According to r2SCAN, FeMn$_{4}$GeB$_{2}$ in I4/mcm has a modulus of elasticity in shear of 109 GPa and a Young's modulus (Y) of 264 GPa. At the r2SCAN level, MoBeN$_{2}$ in R3m shows a modulus of elasticity in shear of 187 GPa and a Young's modulus (Y) of 462 GPa. At the r2SCAN level, wolframite-type WZnO$_{4}$ shows a modulus of elasticity in shear of 55 GPa and a Young's modulus (Y) of 149 GPa. At the r2SCAN level, Mo$_{6}$InSe$_{2}$S$_{6}$ in R-3 shows a modulus of elasticity in shear of 12 GPa and a Young's modulus (Y) of 34 GPa. At the r2SCAN+U+rVV10 level, Cu(NO3)2 in Pmn21 shows a modulus of elasticity in shear of 13 GPa and a Young's modulus (Y) of 32 GPa. At the r2SCAN+rVV10 level, Zr$_{4}$TeSe$_{7}$ in P3m1 shows a modulus of elasticity in shear of 23 GPa and a Young's modulus (Y) of 55 GPa. At the r2SCAN level, Ho2MgRu2Si3 in Cmcm shows a modulus of elasticity in shear of 58 GPa and a Young's modulus (Y) of 148 GPa. According to r2SCAN+rVV10, AgIn3TeSe4 in P1 has a modulus of elasticity in shear of 15 GPa and a Young's modulus (Y) of 40 GPa.